Computed values

intermetallic HfTiIr in Imma; DFT-r2SCAN; elastic tensor component C11 251 GPa; elastic tensor component C12 90.8 GPa; elastic tensor component C13 178 GPa; elastic tensor component C22 412 GPa; elastic tensor component C23 124 GPa; elastic tensor component C33 319 GPa
intermetallic Ni2PdZn3 in P4/mmm; DFT-r2SCAN; elastic tensor component C11 239 GPa; elastic tensor component C12 112 GPa; elastic tensor component C13 155 GPa; elastic tensor component C33 181 GPa; elastic tensor component C44 107 GPa; elastic tensor component C66 77.5 GPa
intermetallic LaNi2Cu3 in P6/mmm; DFT-r2SCAN; 3d-projected electron count per Cu site in the occupied bands 9.7; barycentre of the filled part of the Cu 3d band referenced to the Fermi energy -3.26 eV
Ti3NiIr2ZnAl2 in Amm2; DFT-r2SCAN; lightness in the CIE L*a*b* color space 79; a* (CIELAB colour) 1; yellowness (b*) 2; chroma C* 2
Ta3Fe in P4/mmm; DFT-r2SCAN; 5d-projected electron count per Ta site in the occupied bands 4.0; barycentre of the filled part of the Ta 5d band referenced to the Fermi energy -2.22 eV; 3d-projected electron count per Fe site in the occupied bands 6.8; barycentre of the filled part of the Fe 3d band referenced to the Fermi energy -2.16 eV
intermetallic BaAg5In in I-4m2; DFT-r2SCAN; volume 21.9 Å³ per atom
intermetallic BaSr2Ag6 in P6/mmm; DFT-r2SCAN; optical absorption per unit volume of a small spherical particle in water between 400 and 700 nm 33 μm²/μm³; optical absorption per unit volume of a small spherical particle in water between 700 and 1350 nm 8.4 μm²/μm³
Al2FeNiPd2Ti2 in P-4m2; DFT-r2SCAN; 3d-projected electron count per Ti site in the occupied bands 2.8; barycentre of the filled part of the Ti 3d band referenced to the Fermi energy -2.36 eV; 3d-projected electron count per Fe site in the occupied bands 6.9; barycentre of the filled part of the Fe 3d band referenced to the Fermi energy -1.83 eV; 3d-projected electron count per Ni site in the occupied bands 8.9; barycentre of the filled part of the Ni 3d band referenced to the Fermi energy -2.05 eV
C20H36Sn2 in P-1; r2SCAN+rVV10; electron DOS effective mass 0.82 m_e; Nc at 300 K 1.9e+19 cm^-3; CB1–CB2 separation 0.84 eV; mh 4.9 m_e; hole density-of-states effective mass 5.0 m_e; VB effective density of states at 300 K 2.8e+20 cm^-3
intermetallic CaNiGa4 in Cmcm; DFT-r2SCAN; Re(ε) at 633 nm -13; imaginary dielectric function ε2(633 nm) 27
ZnCr5Se8 in F-43m; DFT-r2SCAN (remark: elastically unstable); crystal density 5.38 g/cc
intermetallic YMg9Zn3 in C2/m; DFT-r2SCAN; hyperbolic spectral bandwidth Δ(ħω) 0.00 eV; absorptive part ε2 of the interband dielectric function averaged from 800 to 2500 nm 63
intermetallic Ca2Ag6In in P-3m1; DFT-r2SCAN; electronic density of states at the Fermi level N(EF) 0.40 per eV per atom
zirconium titanium oxide Zr3TiO8 in I-42m; GW (G0W0@r2SCAN); calculated bandgap 5.52 eV
calcium cobalt niobium oxide Ca2CoNbO6 in P21/m; r2SCAN+U; formation energy -2.77 eV/atom
calcium magnesium manganese selenide Ca2MgMnSe4 in P2/m; DFT-r2SCAN; mean atoms-in-molecules (AIM) basin volume for Ca 13.5 Å3; mean atoms-in-molecules (AIM) basin volume for Mg 6.3 Å3; mean atoms-in-molecules (AIM) basin volume for Mn 13.0 Å3; mean atoms-in-molecules (AIM) basin volume for Se 34.6 Å3